- amorphous In-Zn oxide (In:Zn = 1:1), In atom (bonded to 5 O; 2.20 Å from the defect) at an O vacancy (charge +2; the missing O was bonded to 2 In and 2 Zn; nearest metals In at 2.2 Å, Zn at 2.3 Å, Zn at 2.5 Å, In at 2.7 Å and Zn at 2.9 Å): HSE06 on r2SCAN geometries (remark: such values missed their lab check, which had only other elements; a learned potential made the glass; includes a lasting rearrangement of the glass; the sign means little, as η is near 1) quadrupole coupling C_Q of ¹¹⁵In 314 MHz
- amorphous In2O3, In atom (bonded to 6 O; 3.17 Å from the defect) at interstitial H (charge -1; as a hydroxyl; nearest metals In at 2.6 Å, In at 2.7 Å, In at 2.9 Å, In at 3.2 Å and In at 3.2 Å): r2SCAN (remark: such values missed their lab check, which had only other elements; a learned potential made the glass; metals trap two of the electrons, and in HSE06 such forms are almost never as stable as charge +1; includes a lasting rearrangement of the glass) quadrupole coupling C_Q of ¹¹⁵In -135 MHz, field-gradient asymmetry η 0.53
- amorphous In-Ga mixed oxide with a molar In-to-Ga ratio of 2:1, In atom (bonded to 6 O; to 5 O without the defect; 3.56 Å from the defect) at an O vacancy (charge +2; the missing O was bonded to 4 In; nearest metals In at 2.1 Å, In at 2.2 Å, In at 2.4 Å, In at 2.7 Å and In at 3.2 Å): LAK on r2SCAN geometries (remark: such values missed their lab check, which had only other elements; a learned potential made the glass) quadrupole coupling C_Q of ¹¹⁵In -175 MHz
- amorphous In-Zn oxide (In:Zn = 5:1), In atom (bonded to 6 O; 3.63 Å from the defect) at an O vacancy holding one H (charge +1; as H on metal; the missing O was bonded to 3 In; nearest metals In at 2.1 Å, In at 2.3 Å, In at 2.4 Å, Zn at 3.1 Å and In at 3.8 Å): r2SCAN (remark: such values missed their lab check, which had only other elements; a learned potential made the glass) quadrupole coupling C_Q of ¹¹⁵In 319 MHz, field-gradient asymmetry η 0.75
- amorphous In-Ga-Zn oxide (In:Ga:Zn = 4:1:1), In atom (bonded to 6 O; 3.51 Å from the defect) at an O vacancy holding one H (charge -1; as H on metal; the missing O was bonded to 3 In; nearest metals In at 2.0 Å, In at 2.1 Å, In at 2.3 Å, In at 3.1 Å and In at 3.3 Å): HSE06 on r2SCAN geometries (remark: such values missed their lab check, which had only other elements; a learned potential made the glass; metals trap two of the electrons, and in HSE06 such forms are almost never as stable as charge +1; includes a lasting rearrangement of the glass) quadrupole coupling C_Q of ¹¹⁵In -203 MHz
- a-InGaZnO (In:Ga:Zn = 3:2:1), In atom (with a share of the trapped electrons; neighbours O at 2.09, 2.10, 2.22 and 2.22 Å; nearest metal Ga at 2.70 Å; 3.15 Å from the defect) at interstitial H (charge -1; as a hydroxyl; nearest metals Ga at 2.3 Å, In at 2.3 Å, In at 2.6 Å, In at 2.9 Å and Ga at 2.9 Å): LAK on r2SCAN geometries (remark: such values missed their lab check, which had only other elements; a learned potential made the glass; it may ionize in a larger cell; metals trap two of the electrons, and in HSE06 such forms are almost never as stable as charge +1) quadrupole coupling C_Q of ¹¹⁵In 247 MHz, field-gradient asymmetry η 0.43
- a-InGaZnO (In:Ga:Zn = 2:3:1), In atom (bonded to 5 O; 3.50 Å from the defect) at interstitial H (charge -1; as H on metal; nearest metals Ga at 1.9 Å, In at 1.9 Å, Ga at 3.0 Å, Ga at 3.2 Å and Ga at 3.3 Å): r2SCAN (remark: such values missed their lab check, which had only other elements; a learned potential made the glass; usually not the lowest form at this charge) quadrupole coupling C_Q of ¹¹⁵In -67 MHz, field-gradient asymmetry η 0.61
- amorphous In-Ga mixed oxide with a molar In-to-Ga ratio of 3:1, In atom (bonded to 6 O; 4.00 Å from the defect) at an O vacancy with one H 3.7 Å away (charge -1; as H on metal; the missing O was bonded to 2 In and 1 Ga; the metals nearest to the vacant site are In at 2.0 Å, In at 2.0 Å, In at 3.4 Å, In at 3.4 Å and In at 3.5 Å): HSE06 on r2SCAN geometries (remark: such values missed their lab check, which had only other elements; a learned potential made the glass; metals trap two of the electrons, and in HSE06 such forms are almost never as stable as charge +1) quadrupole coupling C_Q of ¹¹⁵In 209 MHz
- amorphous In-Zn oxide (In:Zn = 1:5), In atom (bonded to 5 O at 2.12 to 2.18 Å), defect-free, quenched sample 3: HSE06 on r2SCAN geometries (remark: such values missed their lab check, which had only other elements; a learned potential made the glass; the sign means little, as η is near 1) quadrupole coupling C_Q of ¹¹⁵In 153 MHz
- amorphous In-Ga-Zn oxide (In:Ga:Zn = 2:1:2), In atom (bonded to 6 O at 2.13 to 2.25 Å), defect-free, quenched sample 7: HSE06 on r2SCAN geometries (remark: such values missed their lab check, which had only other elements; a learned potential made the glass) quadrupole coupling C_Q of ¹¹⁵In 156 MHz
- amorphous In-Zn mixed oxide with a molar In-to-Zn ratio of 2:1, In atom (with a share of the trapped electrons; neighbours O at 2.13, 2.18 and 2.23 Å; H at 2.41 Å; nearest metal Zn at 2.83 Å; 1.41 Å from the defect) at an O vacancy with one H 2.8 Å away (charge -1; as H on metal; the missing O was bonded to 3 In; the metals nearest to the vacant site are In at 1.4 Å, Zn at 2.0 Å, Zn at 2.4 Å, In at 2.5 Å and Zn at 3.2 Å): LAK on r2SCAN geometries (remark: such values missed their lab check, which had only other elements; a learned potential made the glass; the structure isn't a minimum in HSE06; it may ionize in a larger cell; metals trap two of the electrons, and in HSE06 such forms are almost never as stable as charge +1) quadrupole coupling C_Q of ¹¹⁵In -317 MHz, field-gradient asymmetry η 0.50
- amorphous In-Ga-Zn oxide (In:Ga:Zn = 10:1:1), In atom (bonded to 5 O; 3.16 Å from the defect) at an O vacancy holding two H (charge 0; as two H on metals; the missing O was bonded to 2 In and 1 Ga; nearest metals In at 1.8 Å, In at 2.1 Å, Ga at 2.9 Å, In at 3.2 Å and In at 3.5 Å): LAK on r2SCAN geometries (remark: such values missed their lab check, which had only other elements; a learned potential made the glass) quadrupole coupling C_Q of ¹¹⁵In -218 MHz